ordered Mg0.5Cd0.5Te in Pmn21, #31, conduction electrons by r2SCAN with spin–orbit coupling => maximum power factor divided by relaxation time at 600 K with a Seebeck coefficient magnitude of at least 100 μV/K 4.3 ×10¹⁰ W/(m K² s)
β-Li2SO4 in P21/c, electrons by r2SCAN with spin–orbit coupling => peak relaxation-time-normalized power factor at 300 K 3.3 ×10¹⁰ W/(m K² s), peak relaxation-time-normalized power factor at 600 K 9.2 ×10¹⁰ W/(m K² s), peak relaxation-time-normalized power factor at 900 K 16 ×10¹⁰ W/(m K² s)
Mg2Bi3Sb3O14 in R-3m, #166, conduction electrons by HSE06 with spin–orbit coupling => peak relaxation-time-normalized power factor at 300 K 7.4 ×10¹⁰ W/(m K² s), peak relaxation-time-normalized power factor at 600 K 15 ×10¹⁰ W/(m K² s), peak relaxation-time-normalized power factor at 900 K 21 ×10¹⁰ W/(m K² s)
Nd2O4 in C2/m, #12, conduction electrons by r2SCAN with spin–orbit coupling => peak relaxation-time-normalized power factor at 300 K 15 ×10¹⁰ W/(m K² s), peak relaxation-time-normalized power factor at 600 K 37 ×10¹⁰ W/(m K² s), peak relaxation-time-normalized power factor at 900 K 50 ×10¹⁰ W/(m K² s)
Hf3Ba4S10 in I4/mmm, #139, conduction electrons by r2SCAN with spin–orbit coupling (remark: The undoped crystal's own electrons and holes change the coefficient by 10 μV/K or more up to 10¹⁸ per cm³ at 900 K, and the second set's often at heavier doping and lower temperature too. Those values hang on the gap, and on giving electrons and holes the same relaxation time. r2SCAN usually makes a gap too narrow. HSE06 gives these bands a gap of 1.43 eV) => peak relaxation-time-normalized power factor at 300 K 6.2 ×10¹⁰ W/(m K² s), peak relaxation-time-normalized power factor at 600 K 13 ×10¹⁰ W/(m K² s), peak relaxation-time-normalized power factor at 900 K 21 ×10¹⁰ W/(m K² s)
chalcopyrite In0.5Ga0.5Sb, p-type carriers by HSE06 with spin–orbit coupling => peak relaxation-time-normalized power factor at 300 K 4.1 ×10¹⁰ W/(m K² s), peak relaxation-time-normalized power factor at 600 K 12 ×10¹⁰ W/(m K² s), peak relaxation-time-normalized power factor at 900 K 26 ×10¹⁰ W/(m K² s)
CdGeAsP in Cc, #9, conduction electrons by HSE06 with spin–orbit coupling => maximum power factor divided by relaxation time at 300 K with a Seebeck coefficient magnitude of at least 100 μV/K 1.1 ×10¹⁰ W/(m K² s), maximum power factor divided by relaxation time at 600 K with a Seebeck coefficient magnitude of at least 100 μV/K 2.9 ×10¹⁰ W/(m K² s)
Be2Si2AsP3 in C2, #5, conduction electrons by r2SCAN with spin–orbit coupling => maximum power factor divided by relaxation time at 300 K with a Seebeck coefficient magnitude of at least 100 μV/K 5.4 ×10¹⁰ W/(m K² s), maximum power factor divided by relaxation time at 600 K with a Seebeck coefficient magnitude of at least 100 μV/K 25 ×10¹⁰ W/(m K² s)
zinc hexafluorostannate in R-3, #148, conduction electrons by HSE06 with spin–orbit coupling => peak relaxation-time-normalized power factor at 300 K 3.1 ×10¹⁰ W/(m K² s), peak relaxation-time-normalized power factor at 600 K 8.6 ×10¹⁰ W/(m K² s), peak relaxation-time-normalized power factor at 900 K 15 ×10¹⁰ W/(m K² s)
barium zinc orthosilicate in P63, #173, conduction electrons by r2SCAN with spin–orbit coupling => peak relaxation-time-normalized power factor at 300 K 2.8 ×10¹⁰ W/(m K² s), peak relaxation-time-normalized power factor at 600 K 8.8 ×10¹⁰ W/(m K² s), peak relaxation-time-normalized power factor at 900 K 16 ×10¹⁰ W/(m K² s)
InB3O6 in C2, #5, conduction electrons by HSE06 with spin–orbit coupling => peak relaxation-time-normalized power factor at 300 K 3.2 ×10¹⁰ W/(m K² s), peak relaxation-time-normalized power factor at 600 K 8.8 ×10¹⁰ W/(m K² s), peak relaxation-time-normalized power factor at 900 K 16 ×10¹⁰ W/(m K² s)
rubidium aluminum sulfate in P-3m1, #164, conduction electrons by r2SCAN with spin–orbit coupling => peak relaxation-time-normalized power factor at 300 K 3.0 ×10¹⁰ W/(m K² s), peak relaxation-time-normalized power factor at 600 K 8.4 ×10¹⁰ W/(m K² s), peak relaxation-time-normalized power factor at 900 K 15 ×10¹⁰ W/(m K² s)